First-principles data

the reactant complex of the gas-phase reaction HfI4 + SiH(OSiH3)3 → HfHI3 + SiI(OSiH3)3, singlet; second reactant: a molecular model of a hydride; surface modeled: silica / r2SCAN-D4//ωB97X-D3(BJ) (remark: not checked against measurements) / relative enthalpy at 298 K (vs. separated reactants) -20.5 kJ mol⁻¹
NbSe3 in P21/m, no. 11, r2SCAN-optimized geometry with lattice parameters b < a < c / r2SCAN + SOC + Boltzmann transport with a constant mean free path (remark: the same calculation in r2SCAN missed its lab check; without dispersion, so weakly bound layers or chains may lie too far apart; so anisotropic that a polycrystal's value can lie far from the mean; numerically unsure, as it hardly conducts in one direction) / orientation-averaged normal Hall coefficient at 295 K (low field, negative for n-type conduction) -65.3 ×10⁻¹⁰ m³/C
gas-phase dissociative ionization e⁻ + RuCpMe → RuMe + Cp⁺ + 2 e⁻ / PBE0-D3(BJ)//ωB97X-D3(BJ) (remark: not checked against measurements) / reaction threshold energy from thermochemistry at 0 K 11.97 eV
gas-phase ligand exchange between TaCl5 and AlH(CH3)2 to form TaHCl4 and Al(CH3)2Cl / collision theory for hard spheres 5 Å across (remark: not checked against measurements; no saddle was found, and the real rate may be far lower) / log10 of the upper-bound bimolecular rate constant in cm³/(molecule·s) at 100 °C (high-pressure limit) -9.5 / log10 of the upper-bound bimolecular rate constant in cm³/(molecule·s) at 200 °C (high-pressure limit) -9.5 / log10 of the upper-bound bimolecular rate constant in cm³/(molecule·s) at 300 °C (high-pressure limit) -9.4 / log10 of the upper-bound bimolecular rate constant in cm³/(molecule·s) at 400 °C (high-pressure limit) -9.4
clean (100) surface of TiN, butyltrihydroxysilane adsorbed, surface cell area 1.16 nm², p = 10 Pa / transition-state theory on optB88-vdW//r2SCAN+rVV10 (remark: not checked against measurements) / log10 θ_mol,eq (fractional, non-reactive) at 250 °C -0.2
bixbyite In2O3 in Ia-3, no. 206, Ge_In–N_O pair, charge +3, spin 1/2, on the In site with 6 O at a mean 2.19 Å, about C1 symmetry, nucleus: In with 6 O at 2.11 to 2.33 Å, 3.19 Å from the atom with the most spin / DD-PBE0 on HSE06 geometries (remark: the isotropic part lacks core polarization) / A_iso(¹¹⁵In) 35.4 MHz / axial component of the ¹¹⁵In hyperfine tensor, (A∥ − a_iso)/2 5.82 MHz
gas-phase reaction TeFCl → TeCl + F / a collision-limit estimate on PBE0-D3(BJ) (remark: not checked against measurements; spin-orbit coupling is treated only roughly) / log10 k_∞ (s⁻¹), upper bound, 200 °C -21.0 / log10 k_∞ (s⁻¹), upper bound, 300 °C -14.6 / log10 k_∞ (s⁻¹), upper bound, 400 °C -10.0
amorphous InZnO_x (In/Zn = 2/1), metal with a share of the trapped electrons at interstitial H (charge -1; with two electrons trapped on metals) / HSE06 ΔSCF on r2SCAN geometries (remark: not checked against measurements; a learned potential made the glass; without the cell's charged background, about 0.2 eV higher per unit of positive charge; most sites may ionize in a larger cell; some sites aren't minima in HSE06; most sites include a lasting rearrangement of the glass; most sites are probably less stable than at charge +1) / mean In 3d core-level binding-energy shift over 13 In sites (relative to the In mean in the defect-free film) -0.41 eV / In 3d BE shift vs. the defect-free film's In mean (lowest of 13 In sites) -0.86 eV / XPS binding-energy shift of In 3d from the indium average in the defect-free film (highest value among 13 sites where the probed atom is In) -0.04 eV / site-averaged In 3d CLS in 3-fold oxygen coordination (3 sites, site BE minus mean In BE in the defect-free film) -0.10 eV / site-averaged In 3d CLS in 4-fold oxygen coordination (6 sites, site BE minus mean In BE in the defect-free film) -0.47 eV / site-averaged In 3d CLS in 5-fold oxygen coordination (4 sites, site BE minus mean In BE in the defect-free film) -0.54 eV